| Formula | Space group | Case | Method | Result |
|---|---|---|---|---|
| Mg2Cd2S3Se | P3m1 | Hg substituting for Cd (next to 1 S and 3 Se), 1 in 8 | r²SCAN | cell length a 4.136 Å; lattice parameter c 13.45 Å; ⟨dNN⟩ (dopant site, 4-fold coordination) 2.616 Å; volumetric strain based on volume per atom 0.143 % |
| Pd₂Pt₉Ru | P4/mmm | Cu-for-Pt substitution (Cu(Pt)) (site 1 of 4), 1/18 substitution | r²SCAN | cell length a 3.889 Å; lattice parameter c 11.83 Å; ⟨dNN⟩ (dopant site, 12-fold coordination) 2.715 Å; volumetric strain based on volume per atom -0.865 % |
| HfTi6SiC4 | P-6m2 | - | r²SCAN | cell length a 3.071 Å; lattice parameter c 18.83 Å |
| Pb₅SSe₂Te₂ | C2/m | - | r²SCAN | cell length a 7.686 Å; b-axis length 4.443 Å; lattice parameter c 18.29 Å |